DFT results

compound; case; theory; remark; result
near-interfacial Ga_i defect in an a-Al₂O₃/a-InGaZn₄O₇ stack; 0.2 Å into amorphous Al₂O₃ from interface 1, bonded to 4 O at charge +3 and to 3 O + 2 Zn at charge +1; HISS; "one site in one model; includes a wider rearrangement of the stack; the defect moves or rebonds away from this site; not converged with the cell's size; its depth differs with its charge; the same calculation in HSE06 missed its lab check"; ε(+3/+1) − E_VBM, a-InGaZn₄O₇ 3.02 eV
α-cristobalite SiO2(101) with 4.9 single silanols per nm²; band of the antisymmetric Si-O stretch of O bonded to two Si and Y (one mode per cell) at the reacting site after the step Y-O-H* + HfCl4 → Y-O-HfCl3* + HCl (earlier: YCp3 binds at O-H and loses Cp as CpH, then H2O replaces the grafted group's Cp with OH, releasing CpH (twice)), 1.6 nm² cell; DFT-PBEsol; "another conformer than in r2SCAN+rVV10; one OH had gained or lost an atom beforehand, which the equation doesn't show; the product may have lower forms"; ⟨d⟩ of the stretching bonds 1.658 angstrom
reactant complex of the gas-phase protolysis Ir(acac)(cod) + (CH3)3CNH2 → Ir((CH3)3CNH)(cod) + Hacac; "singlet; Hacac: acetylacetone (enol), acac: acetylacetonate, cod: 1,5-cyclooctadiene"; ωB97M-V//ωB97X-D3(BJ); not checked against measurements; ΔH_298 with respect to the isolated reactants -28.5 kJ/mol
amorphous SnO2; one H2O molecule, at one cell's lowest site, centred 1.99 Å from the nearest atom of the undisturbed glass, closest contact H to O 1.45 Å; PBE0-D3(BJ) on r²SCAN+rVV10 geometries; "not checked against measurements; a learned potential made the glass; for the intact gas, which may also react with the glass"; solution energy E_sol (gas-phase reference, negative = bound) 0.05 eV